Computed values

Formula	Space group	Case	Theory	Remark	Result
wurtzite Al0.67Sc0.33N alloyed with Ti at 4.17% of the metal sites and C at 4.17% of the non-metal sites	-	stress-free, one quasi-random Al30Sc16Ti2C2N46 cell, single domain	r2SCAN	the same calculation in r2SCAN+rVV10 missed its lab check	piezoelectric coefficient d33 23.4 pm/V; piezoelectric coefficient d31 -8.2 pm/V; piezoelectric coefficient d15 -1.9 pm/V; thin-film piezoelectric coefficient d33,f along c, substrate-clamped 12.78 pm/V
CCHC(C)CO adsorbed on the Ru(10-11) surface	-	-	optB88-vdW//rev-vdW-DF2	the same calculation in rev-vdW-DF2 missed its lab check	formation energy E_f with respect to gaseous CH4, H2O and H2 5.52 eV
α-cristobalite SiO2(101) with 4.9 Si-H per nm²	-	etch step (*O)3SiH + HF(g) + HF(g) → (*O)2SiHF + *OH + HF(g) (HF breaking the Si-O back bond, with a second HF as the proton's relay), 1.63 nm² cell	r2SCAN+rVV10	-	E_HOMO − E_vac of the slab (after the step, any gaseous product desorbed) -7.96 eV; lowest unoccupied eigenvalue of the reacted slab, referenced to the vacuum level, with no gas-phase products present -0.71 eV; change in perpendicular dipole moment per cell from the starting surface to the end of the step (positive towards the vacuum, any evolved gas removed) 0.03 e Å
SiH2Cl2 adsorbed on Si-terminated NbSi2(10-12)	-	-	optB88-vdW//rev-vdW-DF2	the same calculation in rev-vdW-DF2 missed its lab check on binding energies; some starts fell apart, so it may be short-lived	ΔG_ads (harmonic approximation, 200 °C, 10 Pa) 0.45 eV; ΔG_ads (harmonic approximation, 300 °C, 10 Pa) 0.70 eV; ΔG_ads (harmonic approximation, 400 °C, 10 Pa) 0.96 eV
the reaction HBr* → Br* + H* on W(110)	-	-	harmonic transition-state theory on rev-vdW-DF2	this method missed its lab check on barriers; the saddle is mainly another motion than the bond's breaking	log10 of the forward rate coefficient in s⁻¹ at 200 °C 12.4; log10 of the forward rate coefficient in s⁻¹ at 300 °C 12.3; log10 of the forward rate coefficient in s⁻¹ at 400 °C 12.3; log10 of the reverse rate coefficient in s⁻¹ per surface site at 300 °C, for unit coverages of the reacting species -8.4; log10 of the reactive sticking probability at 300 °C 0.0
gaseous CF2Cl2	-	name: dichlorodifluoromethane	ωB97X-D3(BJ)	-	Hirshfeld charge q(C) 0.17 e; Hirshfeld net atomic charge on each fluorine -0.07 e; Hirshfeld net atomic charge on each chlorine -0.01 e
amorphous In-Zn-O with In:Zn = 1:2	-	O atom (bonded to 4 Zn at 1.92 to 2.03 Å), defect-free, quenched sample 2	LAK on r2SCAN geometries	such values missed their lab check; a learned potential made the glass	¹⁷O C_Q 1.33 MHz
interstitial O at the coincidence interface of B20 CoSi(001) with TiN(001)	-	one solute atom per 0.77 nm², matched at 4:9 surface cells, rotated by 0°, TiN strained by -2.4% and -2.4%	PBEsol	the same calculation in r2SCAN missed its lab check; an idealized interface, with no sites tried inside the TiN; the interface was relaxed in a higher electronic state	change in ideal work of separation per segregant atom, Rice-Wang thermodynamic model, segregant on the TiN fracture surface (negative if embrittling) -0.52 eV
m-HfO2	-	interstitial H atom complexed with F at the O position, on the O site with 3 Hf neighbours at a mean 2.08 Å, net spin 1 μB at charge +1 and 0 μB at charge 0, in a metastable form at charge +1	HISS	one charge is never the lowest (negative U); one vibration describes it poorly; such values missed their lab check	Huang–Rhys factor in charge state +1, starting from the geometry of charge state 0 52; effective phonon energy at charge +1, +1/0 configuration coordinate 33 meV; Huang–Rhys factor in charge state 0, starting from the geometry of charge state +1 49; effective phonon energy at charge 0, +1/0 configuration coordinate 47 meV; emission linewidth at 0 K for electron capture by the +1 charge state 0.67 eV
Ca5Ir	Pnma	r2SCAN structure, axes c < a < b	HSE06	-	ballistic-limit conductance per cross-sectional area, current crossing the (111) plane 0.259 ×10¹⁵ S/m²
perovskite SrTiO3 with 1 Ti replaced by Hf in a supercell of 4 formula units	-	stress-free, space group P1, pseudocubic axes a ≤ b ≤ c, single domain at 0 K and fixed strain	LDA	the same calculation in r2SCAN+rVV10 missed its lab check; a very soft mode makes the permittivity uncertain along one axis; functionals disagree over twofold along one direction; the cell is polar, so this may be a frozen ferroelectric's response; its symmetry isn't settled; omits the quantum motion that keeps real SrTiO3 non-polar	avg. static dielectric constant κ 214; static κ along the a axis 329; zero-frequency dielectric constant for E ∥ b 255; static relative permittivity along the c axis 57.5
amorphous InGaZnO4 (cooled at 3 K/ps)	-	In atom (neighbours O at 2.10, 2.15, 2.15, 2.15, 2.21 and 2.52 Å; nearest metal Zn at 2.92 Å; 3.08 Å from the defect) at interstitial H (charge 0; as H on metal; nearest metals Zn at 1.8 Å, Zn at 2.1 Å, In at 2.6 Å, Zn at 2.8 Å and In at 3.1 Å)	LAK on r2SCAN geometries	a learned potential made the glass; the structure isn't a minimum in HSE06; this form is never the stable one in HSE06	site-projected s spin magnetisation (PAW sphere) -0.001 electrons; p component of the local spin magnetization in the PAW sphere -0.001 electrons; d-projected spin population within the atomic PAW sphere 0.000 electrons
Sr-Si co-doped wurtzite GaN with 4.17% Sr and 4.17% Si on the cation sites	-	stress-free, one quasi-random Ga44Sr2Si2N48 cell	PBEsol	not checked against measurements	ε_⊥(0) relative to c at fixed strain 10.50; clamped static relative permittivity along the c axis 11.64
Si-I	-	interstitial H atom complexed with a substitutional S atom, net spin 0 μB at charge +1 and 1 μB at charge 0	r2SCAN	depends on the cell's size; this method missed its lab check	E(+/0) - E_VBM 0.75 eV; E_CBM - E(+/0) 0.02 eV
unmodified Cu2O (111) surface	-	ordered monolayer of the thiol C11H24OS (R-SH → RS* + H*, R = 11-hydroxyundecyl, H* on a surface anion)	BEEF-vdW on rev-vdW-DF2 geometries	this kind of calculation missed its lab check; a non-stoichiometric surface may be more stable; at one density or more, the molecules pull a cation off the surface, and may etch it; at one density or more, includes a rearrangement of the surface	surface density that minimises the energy per molecule, of the two values 3.23 and 4.84 3.23 molecules/nm²
hydroxylated (010)-oriented β-Ga2O3 surface with 5.8 × 10¹⁴ terminal and 5.8 × 10¹⁴ bridging OH per cm²	-	band of the bend of OH bonded to two Ga (the 2nd highest in wavenumber of 6 such; 4 modes per cell), 1.4 nm² cell	r2SCAN+rVV10	not checked against measurements; noisy force constants	IR band intensity per simulation cell (electric field along the surface normal) 13 km/mol